Computed values

ZrVN (zirconium vanadium nitride) (No. 129); DFT-PBEsol; volume: 12.5 Å³/atom